Computed values

OH-terminated SiO2(101) (α-cristobalite, single silanols, 4.9 OH nm⁻²), etch step (*O)3SiBr + H2O(g) → (*O)2SiBr(OH) + *OH (H2O breaking the Si-O back bond), 1.63 nm² surface cell; transition-state theory on RPBE//r²SCAN+rVV10 (remark: r2SCAN+rVV10 missed its lab check on barriers; a lower path may exist); log10 reaction rate (s⁻¹ per free site, from gas, 1 Torr, 25 °C): -27.7; log10 reaction rate (s⁻¹ per free site, from gas, 1 Torr, 250 °C): -15.1; log10 reaction rate (s⁻¹ per free site, from gas, 1 Torr, 600 °C): -8.2; common logarithm of the rate coefficient in s⁻¹ for crossing the barrier from the adsorbed state at 25 °C: -21.5; common logarithm of the rate coefficient in s⁻¹ for crossing the barrier from the adsorbed state at 250 °C: -7.2
Si(111) surface with each topmost Si atom bonded to one F atom, etch step (*Si)3SiF + HCl(g) → (*Si)2SiClF + *SiH (HCl breaking the Si-Si back bond), 1.15 nm² surface cell; transition-state theory on RPBE//r²SCAN+rVV10 (remark: r2SCAN+rVV10 missed its lab check on barriers); log10 reaction rate (s⁻¹ per free site, from gas, 1 Torr, 25 °C): -33.6; log10 reaction rate (s⁻¹ per free site, from gas, 1 Torr, 250 °C): -17.9; log10 reaction rate (s⁻¹ per free site, from gas, 1 Torr, 600 °C): -9.3